DFT results

According to vdW-DF, oxygen-site selenium in lithium niobite (LiNbO2) (1 in 16) (remark: doubtful: it includes the strain energy of another functional's geometry) has a substitution energy of 5.51 eV.
At the N12 level, the (110) surface of Hf5Te4 (I4/m) (22.5 Å film) shows a work function φ of 3.18 eV.
According to GGA-PBEsol, monoclinic ordered In0.2Al0.8As0.2P0.2Sb0.6 (#8) has a V/N of 26.8 Å3/atom.
At the r²SCAN level, a (100) slab of orthorhombic Ge2Hf3Ni (#62) (5.3 Å film) shows a work function φ of 4.25 eV.
According to HSE, silicon-site indium in tetragonal ordered LaNiGe0.5Si0.5 (#99) (1 in 4) has a substitution energy of 0.82 eV.
At the HSE level, a (001) slab of tetragonal HfMgSb (#129) (7.3 Å film) (remark: doubtful: it includes the strain energy of another functional's geometry) shows an E_surf of 0.60 J m-2.
At the LDA level, a neutral vacant lanthanum site in rhombohedral La3S8Y5 (#166) (32-atom cell) shows a near-Fermi-level density of states (DOS, window half-width ≈ 0.4 eV) of 0.448 states/eV per atom.
At the GGA-PBEsol level, a neutral vacant copper site in a sheet of CuGeO3 (30-atom cell) (remark: not the ground state; doubtful) shows a conduction band minimum below the vacuum level of 6.76 eV.
According to r2SCAN+SOC, a (110) slab of tetragonal Au5CaLa4 (#123) (10.4 Å film) (remark: doubtful: it includes the strain energy of another functional's geometry) has an E_surf of 0.76 J m-2.
According to Stillinger-Weber (force field), Cd4Se3S (P-43m) has a formation energy referenced to the F-43m phases of CdS and CdSe of 3.546 meV/atom.
According to r²SCAN, a (311) slab of cubic Li2O (#225) (5.5 Å film) has a theoretical energy band gap of 2.62 eV. Experimentally, bulk Li2O (Fm-3m) has a band gap of 8.0 eV (single crystal).
According to GGA-PBEsol, tetragonal NiPtSi (#129) (remark: without LO-TO splitting) has a highest phonon wavenumber at q = 0 (without LO–TO splitting) of 455 cm⁻¹.
According to r2SCAN+rVV10, Mn2IrAl (F-43m) (remark: doubtful) has a spin polarization near EF of 8.72 %.
According to GGA-PBEsol, a neutral vacant indium site (site 3 of 4) in triclinic ordered InP0.75Sb0.25 (#1) (32-atom cell) has a theoretical HOMO-LUMO gap of 0.000 eV.
According to r²SCAN, the (010) surface of Co2Pt6Ni (Fmmm) (5.6 Å film) has a work function φ of 5.27 eV.
According to SevenNet-0 (machine-learned potential), a neutral Al vacancy (site 3 of 4) in Sc3InAl4N8 (Pm) (48-atom cell, from the pure elements) has an E_form of 7.27 eV.
At the r²SCAN level, a neutral native oxygen interstitial in tetragonal Cd2GaNaO4 (#121) (40-atom cell) shows a greatest distance moved by any host atom of 0.750 Å.
At the r2SCAN-L level, a (10-11) slab of rhombohedral Sn4Ti7 (#166) (14.3 Å film) shows a work function φ of 3.74 eV.
According to BEEF-vdW, a neutral vacant arsenic site in rhombohedral As2CaGa2O7 (#155) (36-atom cell, from the pure elements) (remark: doubtful: it includes the strain energy of another functional's geometry) has an E_form of 6.90 eV.
According to r²SCAN, a (100) slab of monoclinic CdSnTe4Zn2 (#12) (13.7 Å film) has a mean distance to the closest neighbouring atom of 2.774 Å, a vertical distance between the film's topmost and bottommost nuclei of 11.52 Å and a shortest interatomic distance d_min of 2.568 Å.
At the r²SCAN level, a (100) slab of monoclinic O8SrV3 (#12) (4.3 Å film) shows a mean distance to the closest neighbouring atom of 1.793 Å, a vertical distance between the film's topmost and bottommost nuclei of 2.046 Å and a shortest interatomic distance d_min of 1.609 Å.
According to HSE, the (001) surface of YNiIn2 (Cmcm) (14.5 Å film) (remark: doubtful: it includes the strain energy of another functional's geometry) has an E_surf of 1.45 J m-2.
According to HSE, a (110) slab of fluorite-type F2Ra (11.2 Å film) has an E_surf of 0.40 J m-2.
At the BEEF-vdW level, tetragonal ordered VMo0.5W0.5O5 (#81) shows a magnetic moment per atom of 0.14 μ_B/atom.
At the GGA-PBEsol level, a (11-20) slab of rhombohedral BaMgPdSr (#160) (9.1 Å film) shows a near-Fermi-level density of states (DOS, window half-width ≈ 0.2 eV) of 0.674 states/eV per atom.
At the GGA-PBEsol level, a (010) slab of orthorhombic SbScTe (#62) (6.1 Å film) shows a near-Fermi-level density of states (DOS, window half-width ≈ 0.2 eV) of 0.563 states/eV per atom.
At the GGA-PBEsol level, a thin (010)-oriented layer of Al7Ga2W2 (about 12 Å thick (on the ordered crystal's own axes), with In for the outermost Ga) shows a work function φ of 4.29 eV.
At the HSE level, a (010) slab of orthorhombic CsPdRbSe2 (#44) (11.4 Å film) shows an ionization energy of 4.46 eV.
According to LDA, a neutral vacant arsenic site in orthorhombic ordered In0.5Al0.5P0.75As0.25 (#35) (32-atom cell) (remark: doubtful) has a total spin magnetic moment of the cell of 0.450 μB and a largest atomic spin magnetic moment of 0.112 μB.
At the PBEsol+DMFT level, tetragonal Fe2GaNi (#123) shows a largest paramagnetic-state d-shell local moment at long times of 1.856 μB and a largest instantaneous d-shell magnetic moment of 2.355 μB.
At the GGA-PBEsol level, monoclinic HgI2Pb2S2 (#12) (remark: doubtful) shows a mh* (harmonic average over directions) of 1.162 m0.
According to r²SCAN, a (100) slab of monoclinic CrP2 (#12) (3.5 Å film) has a work function φ of 4.77 eV.